Formula; Case; Theory; Remark; Mo 3d5/2 core-level binding energy relative to EF (calibrated against one experimental peak) [eV]; Molybdenum 3d5/2 core-electron binding energy shift (ΔCEBE) from the same level in the substrate [eV]; Mo 3d5/2 initial-state shift vs. the substrate line [eV]; ΔBE_final(Mo 3d5/2) vs. substrate peak [eV]
Mo(110)-(2×1) with 0.5 ML of O in threefold hollow sites; "surface Mo atom (bonded to O and 10 Mo, and to 2 Si of the adsorbate; 1.0 Å below the adsorbate-free surface's top heavy atom) beside intact adsorbed Si2H6, 0.89 nm⁻² coverage"; r²SCAN ΔSCF on r²SCAN+rVV10 geometries; "its lab check passed, but had no case like this; partly dissociated, with a bond stretched by over 18%"; 227.98; 0.08; 0.15; -0.07